Simulation summary

Task: estimate the PBEsol+DMFT at 600 K result for monoclinic MnScTiO4 (C2/c, monoclinic) (double counting: following, kelvin: 600).
Answer: proportion of states on the magnetic ions at that gap's poorer edge 83 %

Q: What does HSE06 give for NaMgVO4 (Cmcm)?
A: The theoretical E_g^dir is 5.33 eV.

Q: What does r2SCAN give for triclinic LiCuFe2S4 (P-1, triclinic)?
A: The maximum local magnetic moment is 3.34 Bohr magnetons, the μ_0M is 0.00 T and the min(E_non-FM) − E_FM is -410 meV per magnetic atom.

Q: What does HSE06 give for monoclinic NbSeI3 (C2/c, monoclinic)?
A: The theoretical E_g^dir is 1.51 eV.

Q: What does r2SCAN give for CuAu-type NaBi?
A: The mean atomic volume is 28.2 Å3/atom.

Task: estimate the r2SCAN result for hexagonal Np2ScIr3 (P63/mmc, hexagonal).
Answer: maximum local magnetic moment 3.52 Bohr magnetons, μ_0M 0.00 T, unsigned degree of spin polarisation at E_F 0.0 % and min(E_non-FM) − E_FM -107 meV per magnetic atom

Q: What does LDA give for rhombohedral cesium hexafluorohafnate (R-3, rhombohedral)?
A: The density is 5.42 g/cc.

Q: What does r2SCAN give for hexagonal TiPdSn (P63/mmc, hexagonal)?
A: The density is 8.54 g/cc, the energy above the convex hull of competing phases is 92 meV per atom, the cohesive energy of the solid is 4.56 eV/atom and the DOS at E_F is 0.58 per eV per atom.

Task: estimate the r²SCAN, from the elastic constants result for orthorhombic BeCN2 (Cmc21, orthorhombic).
Answer: polycrystalline longitudinal sound velocity 11.11 km s⁻¹, polycrystalline shear wave velocity v_s 6.07 km s⁻¹ and elastic Debye temperature 840 K

Q: What does r²SCAN+rVV10 give for Ta2Nb2O5F10 (Imm2)?
A: The magnetic moment per atom is 0.00 μB/atom.

Task: estimate the r²SCAN+rVV10 result for orthorhombic Cs2Mn4SnTe3 (Amm2, orthorhombic).
Answer: magnetic moment per atom 0.00 μB/atom

Task: estimate the r2SCAN result for hexagonal thallium iodide (P63/mmc, hexagonal).
Answer: density 6.29 g/cc, energy above the convex hull of competing phases 26 meV per atom and cohesive energy of the solid 2.40 eV/atom
Measurements on TlI (Cmcm) find a density of 7.056 g/cm³ and a cohesive energy of 425 kJ/mol (heats of formation).

Task: estimate the PBE result for CsLiCl2 (P4/nmm).
Answer: enthalpy of formation -1.94 eV/atom

Q: What does vdW-DF3-opt2 give for orthorhombic LaThI4 (Pmma, orthorhombic)?
A: The mean atomic volume is 37.2 Å3/atom.

Task: estimate the r2SCAN result for triclinic vanadium(III) bromide (P-1, triclinic).
Answer: largest hopping integral in the frontier d bands 0.126 eV, on-site energy spread within the frontier d manifold 0.09 eV, bandwidth W of the frontier d manifold 0.73 eV and electronic dimensionality from the connectivity of the dominant hopping integrals 2

Task: estimate the HSE06 result for AgZnAs (F-43m).
Answer: density 6.96 g/cc